Computed values

[rVV10] GeBr4 (#121), P = 4.5 GPa (remark: doubtful): orientationally averaged effective hole mass (harmonic average) = 0.592 m_0